Calculated properties

We ran TASK on r2SCAN geometries on a 3C-SiC crystal (F-43m) with 1.5×10²¹ selenium atoms per cubic centimeter incorporated on 3.12% of its silicon sites (neutral impurities periodically arranged on sites of -43m symmetry, undoped crystal's r2SCAN cell dimensions, no spin-orbit interaction) (remark: the same calculation in HSE06 missed its lab check; another form is close in energy, and other methods may prefer it) and found that its optical effective mass of the undoped host in the rigid-band approximation at the same electron concentration is 0.385 mₑ and its rigid-band unscreened plasma energy of the pristine host at equal electron density is 3.29 eV.
We ran HSEsol on Au substituting for Si in α-quartz SiO2 (lowest formation energy configuration for each q) (remark: not checked against measurements) and found that its ε(0/-) − Ev is 2.16 eV.
When Ir(MeCp)(chd) adsorbed on Ir(100) (chd: 1,3-cyclohexadiene) is calculated with rev-vdW-DF2 (remark: this method missed its lab check; an adsorbate's ring lies on the surface, and has nearly left its metal), the ΔE_ads (negative for stable adsorption) is -4.62 eV and the formation energy (reference species: Ir(s), CH4(g), H2(g)) is 8.96 eV.
We ran HSE06-D3(BJ) on r2SCAN+rVV10 geometries on a parallel bilayer of CdI2-type ZnCl2 on GaS in AbbA AbC stacking (stacking written from the bottom layer up, anion sites capitalized, lattice mismatch fully accommodated by strain) (remark: not checked against measurements) and found that its electrostatic potential step Δφ across the slab (vacuum above minus below) is 29.3 mV.
We ran ωB97M-V/SMD//B3LYP-D4 on the intermediate that forms as HF cleaves the Ta–O bond of an aqueous TaO(OH)2-OTaO(OH)2 cluster representing Ta2O5 (2 further explicit waters, etchant at 1 mol/L, a path on which the metal first binds the new group; at this point: with the bond whole and a new group other than water on the metal) and found that its WBI(Ta–O_leaving) is 0.91, its q_IAO(central Ta) is 2.02 e, its IAO charge on the leaving O is -0.82 e and its Wiberg bond index (WBI) for the new Ta-F bond is 0.63.
We ran transition-state theory on r2SCAN+rVV10 on the reaction SiH3(NiPr2) → SiH3* + NiPr2* (dissociative adsorption) on bare p(2×2)-reconstructed Si(100) with tilted dimers (simulation cell of area 1.18 nm²) (remark: this method missed its lab check on barriers; the path was followed in a higher electronic state) and found that its log10 of the rate constant (s⁻¹) for reaction from the adsorbed state at 100 °C is 8.8, its log10 of the rate constant (s⁻¹) for reaction from the adsorbed state at 200 °C is 9.6, its log10 of the rate constant (s⁻¹) for reaction from the adsorbed state at 300 °C is 10.1 and its log10 of the rate constant (s⁻¹) for reaction from the adsorbed state at 400 °C is 10.4.
When the Σ3 (112)[1-10] STGB in bcc W (tension ⊥ GB, T = 0 K, fixed lateral cell, 20-site bicrystal, min. width 2.7 Å, GB–GB distance 13 Å, E_cut 450 eV, ε vs. clean bicrystal length, tension > 0) is calculated with PBEsol (remark: not fully relaxed), the stress along the loading direction at 24% strain is 32.7 GPa.
When Mg_2 on hydroxylated m-HfO2(-111) (2.3 terminal and 2.3 bridging OH groups per nm²) (most favorable adsorption geometry found, cluster unreacted with the surface) is calculated with PBEsol (remark: the same calculation in r2SCAN+rVV10 missed its lab check; may include a change of the surface itself), the Eb/n relative to isolated adatoms (positive = attractive) is 0.22 eV, the binding energy of one atom to the rest of the adsorbed cluster, relative to an isolated adatom (positive if bound) is 0.44 eV, the excess energy per atom relative to the bulk metal is 0.84 eV and the per-atom atomization energy of the supported cluster, to free atoms and the bare surface is 0.87 eV.
We ran TASK on In on Hf's site near the interface of amorphous HfO2 on amorphous InGaZn4O7 (1.1 Å into the amorphous HfO2 from interface 2, at a site bonded to 6 O) (remark: one site in one model; a metastable level in HSE06; involves a charge at which the stack's own anions bond to each other; the same calculation in HSE06 missed its lab check) and found that its thermodynamic transition level ε(+1/0) relative to the valence band maximum of amorphous InGaZn4O7 is 0.55 eV.
We ran HSE06 on interstitial oxygen in a monoclinic HfO2(010) stack between TiN(001) electrodes, enriched by 7.5 O per nm² (in monoclinic HfO2, 8.1 Å from the outermost electrode plane at interface 1, 9.4×10¹³ cm⁻²) (remark: one site in one model; a lone defect's would differ; far spins add noise; only one void was searched; not checked against measurements) and found that its formation energy at the Fermi energy of the electrode, using the O2 molecule as the chemical potential reference is -0.06 eV.
When Sb substituting for Y in bixbyite Y2O3 (Y sublattice position coordinated by 6 O atoms, mean separation 2.28 Å, total spin magnetization 0 μB (charge state -2), 1 μB (charge state -3)) is calculated with HISS (remark: it has rearranged away from the named sites; one charge is never the lowest (negative U); such values missed their lab check), the energy released on relaxing charge state -2 from the equilibrium geometry of charge state -3 to its own is 2.09 eV.
When an Ru atom dissolved interstitially in amorphous La2Hf2O7 (net charge 0, mean of per-cell minimum-energy sites) is calculated with r2SCAN (remark: this method missed its lab check; a learned potential made the glass), the separation of the ruthenium atom from its closest neighbor is 2.11 Å.
We ran r2SCAN on HSE06 geometries on Au on Si's site in 3C-SiC (F-43m) (3C polytype, charge 0, spin 3/2, about Td symmetry, nucleus: Si with 4 C at 1.88 to 1.89 Å, 5.34 Å from the atom with the most spin, mean of 12 alike) and found that its atomic spin population (Voronoi partitioning) is 0.000 electrons.
We ran HSE06 on r2SCAN+rVV10 geometries on HfO2:Al (Pca2₁, 12.5% cation-site substitution, 3.12% of O sites vacant for charge balance) ((001) film, equibiaxial strain -2%, one SQS realization (Hf28Al4O62), lowest unconstrained path found for polarization switching in 32 f.u.) (remark: not checked against measurements; a more distorted form of the stress-free polar phase is lower) and found that its polarization switching barrier is 1.8 meV per formula unit.
When the (10-10) surface of hexagonal (P-3m1) La2O3 (clean surface, most stable termination considered) is calculated with r2SCAN+rVV10 (remark: not checked against measurements), the surface energy is 1.65 J m-2.
We ran PBEsol on rescaled r2SCAN geometries on a freestanding 0.44 nm (10-10) film of trigonal Pt2Al3 (P-3m1, #164) (4 atomic layers, symmetric Al termination) and found that its density of states at the Fermi level is 0.332 states/(eV atom).